DFT-r2SCAN gives an O atom (bonded to 1 Ga and 3 Zn; 3.16 Å from the defect) at an O vacancy with one H 2.8 Å away (charge -1; as H on metal; the missing O was bonded to 3 Ga; the metals nearest to the vacant site are Ga at 1.5 Å, Ga at 1.6 Å, Ga at 2.5 Å, Zn at 3.3 Å and Zn at 3.7 Å) in amorphous oxide of Ga and Zn in the atomic ratio 1:2 (remark: not checked against measurements; a learned potential made the glass; metals trap two of the electrons, and in HSE06 such forms are almost never as stable as charge +1; without the cell's charged background, about 0.2 eV higher per unit of positive charge; with the core hole its sign may differ) an initial-state ΔBE(O 1s) vs. the O mean in the defect-free film of 0.37 eV and an initial-state contribution to the O 1s binding energy shift, referenced to the same atom with no defect present of 0.37 eV.
DFT-r2SCAN gives an O atom (bonded to 3 Ga; 2.76 Å from the defect) at an O vacancy (charge 0; the missing O was bonded to 2 Ga and 1 Zn; nearest metals Zn at 1.6 Å, Ga at 1.7 Å, Ga at 2.4 Å, Ga at 3.1 Å and Ga at 3.2 Å) in amorphous Ga-Zn oxide (Ga:Zn = 2:1) (remark: not checked against measurements; a learned potential made the glass; with the core hole its sign may differ) an initial-state ΔBE(O 1s) vs. the O mean in the defect-free film of 0.76 eV and an initial-state contribution to the O 1s binding energy shift, referenced to the same atom with no defect present of 0.22 eV.
DFT-r2SCAN gives an O atom (neighbours Ga at 1.80 Å (which has 4 O), Ga at 2.00 Å (5 O), In at 2.15 Å (6 O); 3.67 Å from the defect) at an O vacancy holding one H (charge -1; as H on metal; the missing O was bonded to 1 In, 2 Ga and 1 Zn; nearest metals Ga at 1.7 Å, Zn at 2.1 Å, In at 2.3 Å, Ga at 2.6 Å and Ga at 3.4 Å) in amorphous multicomponent oxide with In, Ga and Zn cations in a mole ratio of 1:4:1 (remark: not checked against measurements; a learned potential made the glass; metals trap two of the electrons, and in HSE06 such forms are almost never as stable as charge +1; includes a lasting rearrangement of the glass; without the cell's charged background, about 0.2 eV higher per unit of positive charge; with the core hole its sign may differ) an initial-state ΔBE(O 1s) vs. the O mean in the defect-free film of -0.49 eV and an initial-state contribution to the O 1s binding energy shift, referenced to the same atom with no defect present of -0.64 eV.
DFT-r2SCAN gives an O atom (bonded to 2 In and 1 Ga; 2.64 Å from the defect) at interstitial H (charge -1; as H on metal; nearest metals In at 2.0 Å, In at 2.0 Å, Ga at 2.6 Å, Zn at 3.2 Å and In at 3.3 Å) in amorphous multicomponent oxide with In, Ga and Zn cations in a mole ratio of 2:3:1 (remark: not checked against measurements; a learned potential made the glass; usually not the lowest form at this charge; without the cell's charged background, about 0.2 eV higher per unit of positive charge; with the core hole its sign may differ) an initial-state ΔBE(O 1s) vs. the O mean in the defect-free film of -0.23 eV and an initial-state contribution to the O 1s binding energy shift, referenced to the same atom with no defect present of -0.05 eV.
DFT-r2SCAN gives an O atom (bonded to 1 In and 2 Zn; to 2 In and 2 Zn without the defect; 3.43 Å from the defect) at an O vacancy with one H 2.6 Å away (charge -1; as H on metal; the missing O was bonded to 2 In and 2 Zn; the metals nearest to the vacant site are In at 1.6 Å, In at 1.9 Å, Zn at 2.6 Å, Zn at 2.7 Å and Zn at 2.9 Å) in amorphous multicomponent oxide with In, Ga and Zn cations in a mole ratio of 5:1:6 (remark: not checked against measurements; a learned potential made the glass; it may ionize in a larger cell; metals trap two of the electrons, and in HSE06 such forms are almost never as stable as charge +1; without the cell's charged background, about 0.2 eV higher per unit of positive charge; with the core hole its sign may differ) an initial-state ΔBE(O 1s) vs. the O mean in the defect-free film of -0.55 eV and an initial-state contribution to the O 1s binding energy shift, referenced to the same atom with no defect present of -0.57 eV.
DFT-r2SCAN predicts that an O atom (bonded to 3 In and 1 Zn; 2.88 Å from the defect) at an O vacancy holding one H (charge -1; as H on metal; the missing O was bonded to 3 In; nearest metals In at 2.0 Å, In at 2.1 Å, In at 2.3 Å, In at 3.1 Å and In at 3.3 Å) in amorphous multicomponent oxide with In, Ga and Zn cations in a mole ratio of 4:1:1 (remark: not checked against measurements; a learned potential made the glass; metals trap two of the electrons, and in HSE06 such forms are almost never as stable as charge +1; includes a lasting rearrangement of the glass; without the cell's charged background, about 0.2 eV higher per unit of positive charge; with the core hole its sign may differ) has an initial-state ΔBE(O 1s) vs. the O mean in the defect-free film of 0.01 eV and an initial-state contribution to the O 1s binding energy shift, referenced to the same atom with no defect present of -0.40 eV.
DFT-r2SCAN gives an O atom (bonded to 2 In and 1 Ga; 3.13 Å from the defect) at an O vacancy (charge 0; the missing O was bonded to 3 In and 1 Ga; nearest metals In at 1.6 Å, In at 2.0 Å, Ga at 2.4 Å, In at 2.4 Å and In at 3.7 Å) in amorphous oxide of In and Ga in the atomic ratio 1:1 (remark: not checked against measurements; a learned potential made the glass; with the core hole its sign may differ) an initial-state ΔBE(O 1s) vs. the O mean in the defect-free film of 0.04 eV and an initial-state contribution to the O 1s binding energy shift, referenced to the same atom with no defect present of -0.01 eV.
DFT-r2SCAN predicts that an O atom (bonded to 3 Ga; 1.65 Å from the defect) at interstitial H (charge -1; as a hydroxyl; nearest metals Ga at 2.3 Å, Ga at 2.5 Å, Ga at 2.6 Å, Zn at 2.7 Å and Ga at 2.9 Å) in amorphous oxide of Ga and Zn in the atomic ratio 5:1 (remark: not checked against measurements; a learned potential made the glass; metals trap two of the electrons; without the cell's charged background, about 0.2 eV higher per unit of positive charge; with the core hole its sign may differ) has an initial-state ΔBE(O 1s) vs. the O mean in the defect-free film of 0.04 eV and an initial-state contribution to the O 1s binding energy shift, referenced to the same atom with no defect present of 0.34 eV.
DFT-r2SCAN predicts that an O atom (bonded to 2 In and 2 Zn; 2.80 Å from the defect) at an O vacancy (charge 0; the missing O was bonded to 2 In, 1 Ga and 1 Zn; nearest metals In at 2.3 Å, In at 2.4 Å, Zn at 2.5 Å, Ga at 3.0 Å and Zn at 3.2 Å) in amorphous multicomponent oxide with In, Ga and Zn cations in a mole ratio of 2:1:3 (remark: not checked against measurements; a learned potential made the glass; with the core hole its sign may differ) has an initial-state ΔBE(O 1s) vs. the O mean in the defect-free film of 0.49 eV and an initial-state contribution to the O 1s binding energy shift, referenced to the same atom with no defect present of 0.34 eV.
DFT-r2SCAN gives an O atom (bonded to 3 In; 2.86 Å from the defect) at an O vacancy (charge +2; the missing O was bonded to 2 In and 1 Ga; nearest metals Ga at 2.0 Å, In at 2.2 Å, In at 2.6 Å, In at 3.0 Å and Ga at 3.4 Å) in amorphous In-Ga oxide (In:Ga = 2:1) (remark: not checked against measurements; a learned potential made the glass; without the cell's charged background, about 0.2 eV higher per unit of positive charge; with the core hole its sign may differ) an initial-state ΔBE(O 1s) vs. the O mean in the defect-free film of -0.05 eV and an initial-state contribution to the O 1s binding energy shift, referenced to the same atom with no defect present of 0.19 eV.
DFT-r2SCAN predicts that an O atom (bonded to 3 In and 1 Ga; 2.90 Å from the defect) at interstitial H (charge -1; as H on metal; nearest metals In at 1.8 Å, In at 2.0 Å, Ga at 2.9 Å, In at 3.1 Å and In at 3.3 Å) in amorphous oxide of In and Ga in the atomic ratio 3:1 (remark: not checked against measurements; a learned potential made the glass; usually not the lowest form at this charge; without the cell's charged background, about 0.2 eV higher per unit of positive charge; with the core hole its sign may differ) has an initial-state ΔBE(O 1s) vs. the O mean in the defect-free film of 0.19 eV and an initial-state contribution to the O 1s binding energy shift, referenced to the same atom with no defect present of 0.10 eV.
DFT-r2SCAN gives an O atom (bonded to 2 Ga and 1 Zn; 3.39 Å from the defect) at an O vacancy (charge +2; the missing O was bonded to 2 Ga and 1 Zn; nearest metals Zn at 2.5 Å, Ga at 2.9 Å, Ga at 2.9 Å, Zn at 2.9 Å and Ga at 3.1 Å) in amorphous oxide of Ga and Zn in the atomic ratio 1:1 (remark: not checked against measurements; a learned potential made the glass; includes a lasting rearrangement of the glass; without the cell's charged background, about 0.2 eV higher per unit of positive charge; with the core hole its sign may differ) an initial-state ΔBE(O 1s) vs. the O mean in the defect-free film of 0.48 eV and an initial-state contribution to the O 1s binding energy shift, referenced to the same atom with no defect present of 0.47 eV.
DFT-r2SCAN gives an O atom (bonded to 2 Ga and 2 Zn; 2.69 Å from the defect) at an O vacancy holding one H (charge -1; as H on metal; the missing O was bonded to 1 In, 1 Ga and 2 Zn; nearest metals Zn at 1.5 Å, Ga at 1.7 Å, Zn at 2.0 Å, In at 2.6 Å and Ga at 3.5 Å) in amorphous multicomponent oxide with In, Ga and Zn cations in a mole ratio of 1:3:6 (remark: not checked against measurements; a learned potential made the glass; metals trap two of the electrons, and in HSE06 such forms are almost never as stable as charge +1; without the cell's charged background, about 0.2 eV higher per unit of positive charge; with the core hole its sign may differ) an initial-state ΔBE(O 1s) vs. the O mean in the defect-free film of 0.34 eV and an initial-state contribution to the O 1s binding energy shift, referenced to the same atom with no defect present of -0.18 eV.
DFT-r2SCAN predicts that an O atom (bonded to 1 In, 1 Ga and 2 Zn; 3.42 Å from the defect) at an O vacancy (charge 0; the missing O was bonded to 2 In and 2 Zn; nearest metals In at 1.6 Å, In at 1.8 Å, Zn at 2.3 Å, Zn at 2.5 Å and Zn at 3.2 Å) in amorphous multicomponent oxide with In, Ga and Zn cations in a mole ratio of 3:1:1 (remark: not checked against measurements; a learned potential made the glass; includes a lasting rearrangement of the glass; with the core hole its sign may differ) has an initial-state ΔBE(O 1s) vs. the O mean in the defect-free film of 0.00 eV and an initial-state contribution to the O 1s binding energy shift, referenced to the same atom with no defect present of 0.16 eV.
DFT-r2SCAN gives an O atom (bonded to 4 In; 2.99 Å from the defect) at an O vacancy (charge +2; the missing O was bonded to 3 In and 1 Ga; nearest metals Ga at 2.0 Å, In at 2.3 Å, In at 2.4 Å, In at 2.9 Å and In at 3.5 Å) in amorphous In-Ga-Zn oxide (In:Ga:Zn = 10:1:1) (remark: not checked against measurements; a learned potential made the glass; includes a lasting rearrangement of the glass; without the cell's charged background, about 0.2 eV higher per unit of positive charge; with the core hole its sign may differ) an initial-state ΔBE(O 1s) vs. the O mean in the defect-free film of 0.07 eV and an initial-state contribution to the O 1s binding energy shift, referenced to the same atom with no defect present of -0.17 eV.
DFT-r2SCAN predicts that an O atom (bonded to 1 In and 3 Zn; 2.74 Å from the defect) at an O vacancy holding one H (charge +1; as H on metal; the missing O was bonded to 2 In and 2 Zn; nearest metals Zn at 1.9 Å, In at 2.1 Å, In at 2.2 Å, Zn at 2.7 Å and Zn at 3.4 Å) in amorphous oxide of In and Zn in the atomic ratio 1:2 (remark: not checked against measurements; a learned potential made the glass; includes a lasting rearrangement of the glass; without the cell's charged background, about 0.2 eV higher per unit of positive charge; with the core hole its sign may differ) has an initial-state ΔBE(O 1s) vs. the O mean in the defect-free film of 0.17 eV and an initial-state contribution to the O 1s binding energy shift, referenced to the same atom with no defect present of 0.21 eV.
DFT-r2SCAN gives an O atom (bonded to 2 In and 1 Ga; 2.58 Å from the defect) at an O vacancy (charge +2; the missing O was bonded to 2 In and 1 Ga; nearest metals In at 2.1 Å, Ga at 2.2 Å, In at 2.5 Å, In at 2.9 Å and In at 3.1 Å) in amorphous oxide of In and Ga in the atomic ratio 1:2 (remark: not checked against measurements; a learned potential made the glass; includes a lasting rearrangement of the glass; without the cell's charged background, about 0.2 eV higher per unit of positive charge; with the core hole its sign may differ) an initial-state ΔBE(O 1s) vs. the O mean in the defect-free film of 0.27 eV and an initial-state contribution to the O 1s binding energy shift, referenced to the same atom with no defect present of 0.37 eV.
DFT-r2SCAN predicts that an O atom (bonded to 3 In and 1 Zn; 2.69 Å from the defect) at two interstitial H from a split H2 (charge 0; as one H on metal and a hydroxyl; the metals nearest to either H are In at 1.8 Å, Zn at 2.3 Å, Zn at 2.4 Å, In at 2.8 Å and In at 2.8 Å) in amorphous oxide of In and Zn in the atomic ratio 5:1 (remark: not checked against measurements; a learned potential made the glass; with the core hole its sign may differ) has an initial-state ΔBE(O 1s) vs. the O mean in the defect-free film of -0.45 eV and an initial-state contribution to the O 1s binding energy shift, referenced to the same atom with no defect present of -0.57 eV.
DFT-r2SCAN predicts that an O atom (bonded to 3 In and 1 Zn; 3.26 Å from the defect) at an O vacancy holding one H (charge +1; as H on metal; the missing O was bonded to 1 In and 3 Zn; nearest metals In at 2.0 Å, Zn at 2.1 Å, Zn at 2.3 Å, Zn at 3.1 Å and Zn at 3.2 Å) in amorphous In-Zn oxide (In:Zn = 1:5) (remark: not checked against measurements; a learned potential made the glass; without the cell's charged background, about 0.2 eV higher per unit of positive charge; with the core hole its sign may differ) has an initial-state ΔBE(O 1s) vs. the O mean in the defect-free film of 0.10 eV and an initial-state contribution to the O 1s binding energy shift, referenced to the same atom with no defect present of -0.02 eV.
DFT-r2SCAN predicts that an O atom (bonded to 2 In and 2 Zn; 2.96 Å from the defect) at an O vacancy (charge 0; the missing O was bonded to 2 In, 1 Ga and 1 Zn; nearest metals In at 1.7 Å, Ga at 1.8 Å, In at 2.7 Å, Zn at 2.7 Å and Ga at 3.6 Å) in amorphous multicomponent oxide with In, Ga and Zn cations in a mole ratio of 3:1:2 (remark: not checked against measurements; a learned potential made the glass; with the core hole its sign may differ) has an initial-state ΔBE(O 1s) vs. the O mean in the defect-free film of -0.40 eV and an initial-state contribution to the O 1s binding energy shift, referenced to the same atom with no defect present of -0.14 eV.
DFT-r2SCAN gives an O atom (of a hydroxyl; neighbours Ga at 1.86 Å (which has 5 O), Ga at 2.02 Å (5 O); H at 1.054 Å; 1.05 Å from the defect) at an O vacancy with two H 2.1 and 4.1 Å away (charge +2; as one H on metal and a hydroxyl; the missing O was bonded to 1 In and 2 Ga; the metals nearest to the vacant site are Ga at 2.4 Å, In at 2.5 Å, Ga at 2.6 Å, In at 3.2 Å and In at 3.3 Å) in amorphous multicomponent oxide with In, Ga and Zn cations in a mole ratio of 3:2:1 (remark: not checked against measurements; a learned potential made the glass; without the cell's charged background, about 0.2 eV higher per unit of positive charge; with the core hole its sign may differ) an initial-state ΔBE(O 1s) vs. the O mean in the defect-free film of 0.55 eV and an initial-state contribution to the O 1s binding energy shift, referenced to the same atom with no defect present of 0.30 eV.
DFT-r2SCAN gives an O atom (bonded to 4 Zn; 2.81 Å from the defect) at interstitial H (charge -1; as H on metal; nearest metals Zn at 1.6 Å, Zn at 1.7 Å, Zn at 2.8 Å, Zn at 3.1 Å and Zn at 3.2 Å) in amorphous oxide of In and Zn in the atomic ratio 1:3 (remark: not checked against measurements; a learned potential made the glass; usually not the lowest form at this charge; includes a lasting rearrangement of the glass; without the cell's charged background, about 0.2 eV higher per unit of positive charge; with the core hole its sign may differ) an initial-state ΔBE(O 1s) vs. the O mean in the defect-free film of 0.23 eV and an initial-state contribution to the O 1s binding energy shift, referenced to the same atom with no defect present of -0.01 eV.
DFT-r2SCAN predicts that an O atom (bonded to 4 Zn; 2.53 Å from the defect) at an O vacancy with one H 4.2 Å away (charge -1; as H on metal; the missing O was bonded to 4 Zn; the metals nearest to the vacant site are Zn at 1.5 Å, Zn at 1.7 Å, In at 2.1 Å, Zn at 2.7 Å and Zn at 3.3 Å) in amorphous multicomponent oxide with In, Ga and Zn cations in a mole ratio of 1:1:4 (remark: not checked against measurements; a learned potential made the glass; it may ionize in a larger cell; metals trap two of the electrons, and in HSE06 such forms are almost never as stable as charge +1; without the cell's charged background, about 0.2 eV higher per unit of positive charge; with the core hole its sign may differ) has an initial-state ΔBE(O 1s) vs. the O mean in the defect-free film of -0.24 eV and an initial-state contribution to the O 1s binding energy shift, referenced to the same atom with no defect present of -0.21 eV.
DFT-r2SCAN gives an O atom (bonded to 2 In and 2 Zn; 3.96 Å from the defect) at an O vacancy (charge +2; the missing O was bonded to 3 In and 1 Zn; nearest metals In at 2.3 Å, Zn at 2.4 Å, In at 2.7 Å, In at 2.8 Å and In at 3.0 Å) in amorphous oxide of In and Zn in the atomic ratio 2:1 (remark: not checked against measurements; a learned potential made the glass; includes a lasting rearrangement of the glass; without the cell's charged background, about 0.2 eV higher per unit of positive charge; with the core hole its sign may differ) an initial-state ΔBE(O 1s) vs. the O mean in the defect-free film of 0.68 eV and an initial-state contribution to the O 1s binding energy shift, referenced to the same atom with no defect present of 0.32 eV.